Within r2SCANh, ScBN2 in I-42d is found to have a volume per atom of 8.5 Å³/atom. KNa2BiCl6 in R3 was studied in HSEsol, where its volume per atom equals 28.4 Å³/atom. Experiment gives YPO4 (xenotime, I41/amd) a density of 4.307 g/cm³ (298 K). Within r2SCAN, YPO4 (yttrium phosphate) in Cmcm is found to have a mass density of 4.21 g/cm³ and a cohesive energy Ec of 6.42 eV/atom. Within r2SCAN, Ru2ZrIn in Fm-3m is found to have a formation energy from the elements of -0.45 eV/atom. Within r2SCAN, Ni3Zn2Al in P-3m1 is found to have a net spin moment of 0.00 μB/atom. SrBe2TeO6 in R-3 was studied in r2SCAN, where its net spin moment equals 0.00 μB/atom. Within HSE06, Na4Ge2Te5 in P-1 is found to have a calculated Eg of 1.74 eV. Within HSE06, TlLaCd2S4 in R-3m is found to have a calculated lowest direct bandgap of 1.93 eV. K4NaAs2 in R-3m was studied in r2SCAN+rVV10, where its net spin moment equals 0.00 μB/atom. Within PBE, ZrV2H2 in I-4 is found to have a modulus of rigidity (G) of 66 GPa and a Young's modulus of 174 GPa. Na2NpF6 in P321 was studied in r2SCAN, where its volume per atom equals 12.5 Å³/atom. Within r2SCAN+U, RbVTcO5 in C2/c is found to have a net spin moment of 0.38 μB/atom. Within HSE06, K2AgCuF6 in Fm-3m is found to have a calculated Eg of 1.93 eV. L12 VNi3 in Pm-3m was studied in r2SCAN, where its mass density equals 8.57 g/cm³, its decomposition energy (negative if stable) equals 66 meV atom⁻¹, its cohesive energy Ec equals 4.82 eV/atom and its electronic DOS g(EF) equals 1.06 per eV per atom. Within r2SCAN, Fe3ScO6 in Pna21 is found to have a volume per atom of 11.0 Å³/atom. When AgI (phase not stated) is measured, the density is 5.7 g/cm³ (298 K) and the cohesive energy is 109 kcal/mol (four-coordinate structure). AgI in Fm-3m was studied in r2SCAN+rVV10, where its mass density equals 6.98 g/cm³, its decomposition energy (negative if stable) equals 13 meV atom⁻¹ and its cohesive energy Ec equals 2.57 eV/atom. Within r2SCAN+rVV10, RbScInSe3 in C2/m is found to have a formation energy from the elements of -1.45 eV/atom. Within PBE, Gd2O2Se (gadolinium oxyselenide) in P-3m1 is found to have a mass density of 7.74 g/cm³, a decomposition energy (negative if stable) of -88 meV atom⁻¹ and a cohesive energy Ec of 6.30 eV/atom. Within r2SCAN, IrAsS in Pca21 is found to have a net spin moment of 0.00 μB/atom. In experiments on NaReO4 (I41/a), the formation enthalpy is -1042 kJ/mol (298.15 K). NaReO4 (sodium perrhenate) in I41/amd was studied in HSE06, where its formation energy from the elements equals -1.78 eV/atom. LiGaF4 in Cmmm was studied in r2SCAN, where its mass density equals 4.06 g/cm³, its decomposition energy (negative if stable) equals 8 meV atom⁻¹ and its cohesive energy Ec equals 4.33 eV/atom. Within PBE, Li2NpTe2 in I4/mmm is found to have a largest site-resolved magnetic moment of 4.32 Bohr magnetons, a saturation magnetization of 0.49 T, a magnitude of the spin polarisation P at the Fermi energy of 97 % and an energy by which FM order is favored over the best competing order of 2 meV per magnetic atom. KTlF4 in I41/a was studied in PBE, where its net spin moment equals 0.00 μB/atom. Y4Si2Te9 in C2/m was studied in r2SCAN+rVV10, where its formation energy from the elements equals -1.16 eV/atom. Within r2SCAN, Zr2N2Se in P-3m1 is found to have a calculated Eg of 0.66 eV. LaMoN3 in P4mm was studied in r2SCAN+D4, where its net spin moment equals 0.00 μB/atom. Within PBEsol, ZnHfN2 in P3m1 is found to have a net spin moment of 0.00 μB/atom. Within r2SCAN+U, MnVO4 in C2/m is found to have a volume per atom of 11.9 Å³/atom. LiAl(CO3)2 in R-3 was studied in r2SCAN, where its mass density equals 2.95 g/cm³, its decomposition energy (negative if stable) equals -48 meV atom⁻¹ and its cohesive energy Ec equals 5.84 eV/atom. Within r2SCAN+U, KFe2O4 in C2/m (remark: the magnetic order is undecided) is found to have a largest site-resolved magnetic moment of 3.95 Bohr magnetons, a saturation magnetization of 0.73 T and an energy by which FM order is favored over the best competing order of -24 meV per magnetic atom. CuNbF6 in R-3 was studied in B3LYP, where its calculated Eg equals 2.70 eV. Within r2SCAN, LaMn2F7 in I4/mmm is found to have a volume per atom of 11.8 Å³/atom.